Formula & Space group & System & Method & Remark & Near-Fermi-level density of states (DOS, window half-width ≈ 0.4 eV) [states/eV per atom] \\
\hline
WPd$_{7}$ & I4/mmm & - & DFT-PBEsol & doubtful: it relaxed to a cell whose proportions differ from the given one's by over 8% & 0.839 \\
Ta$_{3}$W$_{2}$Mo & Pm & - & DFT-PBEsol & - & 0.726 \\
PtPdNi$_{2}$Si$_{2}$ & P4mm & neutral nickel-on-platinum antisite defect (Ni$_{\mathrm{Pt}}$), periodic cell with 24 atoms & HISS & - & 0.119 \\
YCu$_{6}$Ga$_{6}$ & C2/m & zinc atom occupying a gallium lattice site (Zn$_{\mathrm{Ga}}$) (site 3 of 3), 1-in-12 replacement & DFT-r2SCAN & - & 0.244 \\